According to HISS, nitrogen substituting for oxygen in amorphous indium gallium zinc oxide (In:Ga:Zn = 4:1:1) (at an O site originally bonded to Ga at 1.82 Å, In at 2.11 Å, In at 2.17 Å) (remark: a learned potential made the glass; not checked against measurements, and a related check on crystals missed; a single hole may be bound too weakly; one site in one model) has an effective correlation energy U of 0.84 eV.
At the r²SCAN+rVV10 level, the reaction [C11H19O2]* + Ru(tmm)(CO)3 → [C11H19O2]Ru(tmm)(CO)2* + CO (Ru(tmm)(CO)3 = tricarbonyl(trimethylenemethane)ruthenium) at a full inhibitor layer of 2,2,6,6-tetramethyl-3,5-heptanedione (enol) (bound by Hthd + NH2* → C11H19O2* + NH3; 1.7 per nm²), less one molecule per cell, on amorphous Si3N4 surface with 4.3 NH2 nm⁻² and 4.3 NH nm⁻² (1.16 nm² cell) (remark: an unconfirmed saddle; one patch of a glass that a learned potential made; the reference layer relaxed to a lower form; the slab has a lower form) shows a Bader charge of the reacting O atom at the transition state of -1.22 e, a Bader charge of the reacting Ru atom at the transition state of 0.90 e and a Bader charge of the reacting C atom at the transition state of 1.15 e.
According to transition-state theory on r²SCAN+rVV10, the reaction Si-O + HF → Si-F + H-O of one molecule with one Si-O bond in amorphous SiO_x network with stoichiometry x = 1.5 (represented by Si44O66) (at one 1.64 Å bond picked as typical, with the attacked Si bonded to 4 O, and the leaving O to 2 Si at an angle of 124° to the bond) (remark: not checked against measurements; the glass is a bond-switching model; the highest of 2 saddles; no tunnelling or back reaction) has a log10 of the prefactor in s⁻¹ (including the zero-point term, 900 °C) of 12.2.
According to BEEF-vdW on rev-vdW-DF2 geometries, an ordered monolayer of the phosphonic acid C12H11O3P (R-PO(OH)2 → RPO3H* + H*, R = biphenyl-4-yl, H* on a surface anion) on bare anatase TiO2(101) (5.17 molecules per nm², 2 per cell) (remark: not checked against measurements; not every molecule is bonded to the surface; protons moved, so the layer isn't quite the equation's product) has a reaction energy per molecule (from the uncoated surface and the gas, negative if favourable) of -0.98 eV.
At the r²SCAN+rVV10 level, a surface Si atom (bonded to 4 O; 2.8 Å below the surface's top heavy atom; one of 4 alike) of α-cristobalite SiO2(101) with 4.9 Si-CH3 per nm² shows a shortest bond length Si-O of 1.61 Å and a longest bond length Si-O of 1.62 Å.
At the r²SCAN+rVV10//rev-vdW-DF2 level, the surface reaction NH3* → NH2* + H* over Ir(111) in the presence of 3.1 adsorbed acac groups per nm² (1.61 nm² cell, acac: acetylacetonate) (remark: not checked against measurements; the layer rearranges into a higher form than its reference, and a lower one may exist; the layer rearranges into a lower form than its reference; the layer has a lower arrangement that the search missed; the search may have missed a lower arrangement of the layer) shows a reaction energy (each species adsorbed separately) of 0.76 eV.
At the ωB97X-D3(BJ) level, gaseous Ti(SiMe3)Cl3⁻ (doublet, anion of: trichloro(trimethylsilyl)titanium) shows a lowest Hirshfeld spin population on one Cl atom of 0.01 and a highest Hirshfeld spin population on one Cl atom of 0.04.
According to rev-vdW-DF2 on r²SCAN+rVV10 geometries, an Zn adatom on suspended graphene with a V4 vacancy (a C atom plus its three nearest neighbours) (remark: the same calculation in r2SCAN+rVV10 missed its lab check; a lower path may be missing) has an energy relative to the free atom (at the transition state for passing through) of 1.21 eV and an energy relative to an adatom on the pristine sheet (at the transition state for passing through) of 1.34 eV.